{"formula": "Ga3P2As", "sg": "Cm, No. 8", "xc": "MS2", "theoretical band gap Eg [eV]": 1.5}
{"formula": "HfZrNb2N4", "sg": "Pmm2", "case": "1 + 1 superlattice", "xc": "DFT (r2SCAN)", "D(E) averaged from about 0.4 eV below to about 0.4 eV above EF [states/eV per atom]": 0.367}
{"formula": "GaSrSi", "sg": "Pmma, No. 51", "case": "1 + 1 superlattice", "xc": "DFT (r2SCAN)", "enthalpy of formation [eV per atom]": -0.5}
{"formula": "MoTe2", "case": "sheet", "xc": "DFT-PBEsol", "CBM depth below vacuum [eV]": 2.8}